Simulation summary

MoSi2-type Au2Al
functional: r2SCAN meta-GGA
density of electronic states g(E) within roughly 0.2 eV on either side of the Fermi level: 0.222 states/eV per atom
mean Fermi velocity ⟨vF⟩: 12.31 10⁵ m/s

rhombohedral Nb3ReS8 (space group R3m)
functional: rVV10
remark: doubtful
hole conductivity effective mass (directional harmonic mean): 1.160 m_0

tetragonal Ti3Ru2Au (space group P4/mmm)
functional: RPA@r2SCAN
formation energy from the elements: -0.58 eV per atom

tetragonal La5YAu4Cd2 (space group I4mm)
functional: r2SCAN meta-GGA
density of electronic states g(E) within roughly 0.4 eV on either side of the Fermi level: 0.858 states/eV per atom

Sr2AlO4 (space group I4/mmm)
functional: LAK
formation energy from the elements: -2.94 eV per atom

tetragonal Ca2PtInN (space group P4/mmm)
functional: DFT (PBEsol)
density of electronic states g(E) within roughly 0.2 eV on either side of the Fermi level: 0.668 states/eV per atom

orthorhombic MgZn2SSe2 (space group Immm)
functional: PET-MAD-S 1.6 (machine-learned potential)
minimum optical phonon frequency ω_min at the Γ point (imaginary modes negative): 46.58 cm-1

tetragonal CaWO4 (space group I4_1/amd)
functional: DFT (PBEsol)
bulk modulus B0: 79 GPa
observed: CaWO4 (I41/a): bulk modulus 78 GPa

monoclinic Nb2TaMo3 (space group P2/m)
functional: DFT (PBEsol)
average volume per atom: 16.3 A^3/atom

MoS3 (space group Imma)
functional: PET-MAD-S 1.6 (machine-learned potential)
minimum optical phonon frequency ω_min at the Γ point (imaginary modes negative): -56.74 cm-1

tetragonal ZrTiPd (space group P4/nmm), (001) biaxial strain, ε∥ = +1.6%, ε⊥ = 0
functional: MACE-MPA-0 (machine-learned potential)
E(ε) − E(0): 6.968 meV/atom
mean biaxial stress (tension positive): 3.752 GPa

CuNiBi2In8 (space group I4/mmm)
functional: MACE-MPA-0 (machine-learned potential)
formation energy from the elements: 0.01 eV per atom

monoclinic ordered PbSi0.5Ge1.5 (space group Cm), under 4 GPa pressure
functional: HSE06 hybrid DFT
average volume per atom: 25.9 A^3/atom

rhombohedral ordered SnSi1.5Ge0.5C2 (space group R3m), under 6 GPa pressure
functional: r2SCAN+SOC
density of electronic states g(E) within roughly 0.2 eV on either side of the Fermi level: 0.099 states/eV per atom

orthorhombic Lu4CS2 (space group Cmmm)
functional: DFT (PBEsol)
θD from the mean sound velocity: 313.1 K

WRu2Ge (space group P4/mmm)
functional: optB86b-vdW
density of electronic states g(E) within roughly 0.2 eV on either side of the Fermi level: 0.706 states/eV per atom
mean Fermi velocity ⟨vF⟩: 4.738 10⁵ m/s

K2NiF4-type Sr2MnO4
functional: HSE06 hybrid DFT
remark: not the ground state
calculated Eg: 1.19 eV

monoclinic ScGe2SbS5 (space group Cm)
functional: HSE06 hybrid DFT
frequency of the highest optical mode at Γ in the computed cell: 323.5 cm-1

rhombohedral Mg3Nb2O8 (space group R-3m)
functional: r2SCAN meta-GGA
average volume per atom: 12.0 A^3/atom

CaIn3 (space group Pm-3m)
functional: DFT-LDA
density of electronic states g(E) within roughly 0.2 eV on either side of the Fermi level: 0.468 states/eV per atom
G_Hill: 26.71 GPa
Hill-averaged Young's modulus: 67.02 GPa
C11: 74.89 GPa
C12: 30.80 GPa
C44: 30.36 GPa

triclinic AgAlGeSeS3 (space group P1)
functional: HSE06 hybrid DFT
remark: doubtful
hole conductivity effective mass (directional harmonic mean): 1.313 m_0

rhombohedral Sr2CN2O (space group R-3m)
functional: DFT (PBEsol)
C13: 54.32 GPa
C33: 161.8 GPa
C44: 9.07 GPa
ν (Hill average): 0.379
longitudinal wave velocity of the polycrystalline aggregate: 5.131 km/s
transverse wave speed cT in a polycrystalline solid: 2.267 km/s

orthorhombic ordered AlP0.8Sb0.2 (space group Imm2)
functional: r2SCAN meta-GGA
formation energy from the elements: -0.61 eV per atom

Mg2Zn3Se4Te (space group R3m), -3.6% uniaxial strain along [1-100], other dimensions held
functional: SevenNet-l3i5 (machine-learned potential)
minimum optical phonon frequency ω_min at the Γ point (imaginary modes negative): 21.62 cm-1